Simulation summary

Crystal	Symmetry	Case	Functional	Remark	Result
Mo	Im-3m	F-H pair (F off-centre on a vacant Mo site and interstitial H), 108-site supercell	RPBE on rescaled r²SCAN geometries	not checked against measurements; may include binding to the vacancy beside F; the interaction reaches far, so further shells and periodic images may matter; only an order of magnitude, with no vibrational entropy	log10 of the equilibrium pairing constant (the pairs' concentration over the product of the lone atoms', all per host atom, in dilute solution at 100 °C) 12.1; log10 of the equilibrium pairing constant (the pairs' concentration over the product of the lone atoms', all per host atom, in dilute solution at 400 °C) 6.7
the aqueous reaction H3PO4 + ZrF3(OSi(OH)3) → ZrF3(OP(O)(OH)2) + Si(OH)4	-	undissociated molecules at 1 mol/L in pure water, no explicit solvent	ωB97M-V/SMD//B3LYP-D4	checked against only a few measurements	Gibbs energy of reaction at 25 °C -4.8 kJ/mol; electronic energy of reaction -0.7 kJ/mol
a-In-Zn-O (cation ratio In:Zn = 1:3)	-	In atom (with a share of the trapped electrons; neighbours O at 2.09, 2.17 and 2.23 Å; nearest metal Zn at 2.62 Å; 2.74 Å from the defect) at interstitial H (charge -1; as a hydroxyl; nearest metals Zn at 2.3 Å, Zn at 2.5 Å, Zn at 2.7 Å, In at 2.7 Å and In at 2.7 Å)	r²SCAN ΔSCF	not checked against measurements; a learned potential made the glass; it may ionize in a larger cell; metals trap two of the electrons, and in HSE06 such forms are almost never as stable as charge +1; without the cell's charged background, about 0.2 eV higher per unit of positive charge	core-level In 3d binding-energy shift (relative to its element's mean in the defect-free film) -0.54 eV
bare α-quartz SiO$_{2}$(0001) reconstructed into surface Si–O–Si bridges	-	etch step (*O)SiF3 + H2O(g) → *OH + SiF3(OH)(g) (H2O breaking the last Si-O back bond; once the site has reacted with 3 HF), 1.44 nm² surface cell	HSE06-D3(BJ)//r²SCAN+rVV10 with a ωB97M-V cluster correction	not checked against measurements	adsorption energy before reaction (negative if bound) -0.57 eV; reaction energy (from the separated reactants to the separated products) 0.19 eV; reaction energy (from the separated reactants to the adsorbed products, before desorption) -0.45 eV; desorption energy of the gaseous product 0.65 eV
GaN(10-10), with one F on each top Ga and one H on each top N	-	O atom (in Cl2MoO2; bonded to Mo) of reacted MoO2Cl2 (turned into Cl2FMoO2 (with F from the slab, on F and Ga)), surface concentration Γ = 1.01 nm⁻²	HSE06 ΔSCF on r²SCAN+rVV10 geometries	its lab check passed, but had no case like this; other products may be lower	core-level O 1s binding energy (from the vacuum level of the adsorbate-free surface, calibrated to one measured line) 537.76 eV
gaseous La(SiMe3)Cl2	-	name: dichloro(trimethylsilyl)lanthanum	r²SCAN-D4//ωB97X-D3(BJ)	not checked against measurements	vertical ionization energy 7.40 eV; adiabatic ionization energy 6.63 eV; vertical electron affinity 0.84 eV; adiabatic electron affinity (the anion is rearranged) 1.27 eV; anion vertical detachment energy (the anion is rearranged) 1.53 eV
H_i near the a-HfO$_{2}$/a-SiO$_{2}$ interface	-	1.8 Å inside a-HfO$_{2}$ from interface 1, coordinated by 1 O (q = +1) or 2 Hf (q = -1), E$_{F}$ = E$_{V}$ of a-HfO$_{2}$, H$_{2}$ molecule reference	HSE	one site in one model; its depth differs with its charge; not checked against measurements	formation energy (charge +1) -3.19 eV
a-Ga-Zn-O (cation ratio Ga:Zn = 5:1)	-	O atom (neighbours Ga at 1.86 Å (which has 4 O), Ga at 1.87 Å (4 O), Zn at 1.97 Å (4 O); 2.23 Å from the defect) at an O vacancy (charge +2; the missing O was bonded to 2 Ga and 1 Zn; nearest metals Ga at 2.0 Å, Zn at 2.4 Å, Ga at 2.9 Å, Ga at 3.0 Å and Ga at 3.1 Å), broadening of 1 eV, energy axis shifted so the ZnO peak matches experiment	LAK with a full core hole on r²SCAN geometries	such values missed their lab check; a learned potential made the glass; includes a lasting rearrangement of the glass	onset of the O K-edge absorption (where the cross-section reaches 0.25 Mb) 532.79 eV; centroid of the O K-edge absorption (over 528 to 548 eV) 538.52 eV; peak energy of the O K-edge absorption (1st of 2 peaks) 534.2 eV; peak energy of the O K-edge absorption (2nd of 2 peaks) 536.5 eV
diamond (Fd-3m) with Ge_C defects at a concentration of 5.5×10²¹ cm⁻³ (site fraction 3.12%)	-	without spin-orbit coupling, periodic arrangement of neutral dopant atoms, undoped bulk r2SCAN cell dimensions	TASK on r²SCAN geometries	not checked against measurements	shift on doping of the lowest level into which the valence band edge splits -2.231 eV; spectral weight of the lowest level into which the valence band edge splits 8 %; shift on doping of the second-lowest level into which the valence band edge splits 0.358 eV; spectral weight of the second-lowest level into which the valence band edge splits 86 %
amorphous Si3N4 with 4.3 NH2 and 4.3 NH per nm²	-	etch step (*N)2SiF2 + HF(g) + HF(g) → (*N)SiF3 + *NH + HF(g) (HF breaking the Si-N back bond, with a second HF as the proton's relay; once the site has reacted with 1 HF), at the Si that starts bonded to F at 1.59, F at 1.60, N at 1.71 and N at 1.73 Å, whose 1.71 Å bond breaks, 1.16 nm² cell	RPBE//r²SCAN+rVV10	not checked against measurements; one patch of a glass that a learned potential made; one site of one small amorphous model; the surface is metastable, as it has a lower form	reaction energy (from the separated reactants to the separated products, at the best site found) -1.25 eV
initially bare Si0.5Ge0.5(100), with buckled dimers (p(2×2)), after adsorbing 8.2 H per nm²	-	reaction H(g) → H(surface), 1.23 nm² cell	RPBE//r²SCAN+rVV10	r2SCAN+rVV10 missed its lab check on metals; a rebuilt layer, which a real surface needn't reach; one random arrangement of the alloy	mean reaction energy (from zero up to this coverage) -2.75 eV
slab model of the tetragonal Hf$_{0.5}$Zr$_{0.5}$O$_{2}$ (100) surface (P42/nmc, free-standing, 8 cation layers)	-	3 HF adsorbed on each side of the slab per 37 Å² cell, Hf and Zr on alternating planes, indexed to a 3.6 × 3.6 × 5.2 Å bulk cell	LDA on r²SCAN+rVV10 geometries	not checked against measurements; it may have no barrier to the lower form; sensitive to the arrangement of H; only metastable	magnitude of the difference between its faces' vacuum levels 0.41 eV